| crystal | space group | system | functional | remark | smallest-magnitude ⁹³Nb A-tensor eigenvalue [MHz] | intermediate-magnitude principal value of the ⁹³Nb hyperfine tensor [MHz] | ⁹³Nb principal hyperfine coupling constant of largest magnitude [MHz] | A_iso,core(⁹³Nb) [MHz] |
|---|---|---|---|---|---|---|---|---|
| monoclinic hafnium(IV) oxide | #14 | Y(Hf)-Nb(Hf), charge -1, spin 1/2, about C1 symmetry, nucleus: Nb with 7 O at 2.00 to 2.26 Å, part of the defect and with the most spin | HSE06 | transition-metal guests' couplings missed their lab check; much of the isotropic part may be the PAW potential's error; the PAW potential put a test molecule's isotropic part far off; the orbital term is left out, and may be large | -75.3 | -239 | -448 | -48.9 |